As measured, unstrained PbO2 (β, P42/mnm) has an optical gap of 1.7 eV. HSE06 hybrid DFT gives β-plumbic oxide (-1.2% equibiaxial strain in (100)) a calculated band gap of 0.59 eV.
DFT (PBEsol) predicts that BaIn2PbCl6 [R3] has a density of 3.840 g/cm³, a mean distance to the nearest neighbour of 2.925 Å, a lattice constant a of 7.872 Å and a mean distance from the Ba site to its 6 nearest neighbours of 3.023 Å.
DFT (PBEsol) predicts that trigonal Nb₅WC₃ [P3m1] has a bulk modulus of 249 GPa.
HSE06 hybrid DFT gives WRu2Ag [Ama2] a calculated band gap of 0.00 eV.
TM predicts that hexagonal RuCuAl₂ [P6₃mc] has a calculated band gap of 0.00 eV.
HSE06 hybrid DFT gives Fe4Si3Ge [Im-3m] a volume of 10.3 Å³/atom.
r2SCAN meta-GGA gives MgZrN2 [R-3m] (remark: without LO-TO splitting) a highest zone-center phonon of 643 cm-1.
r2SCAN meta-GGA gives orthorhombic GeSn [Pmma] a volume of 28.8 Å³/atom.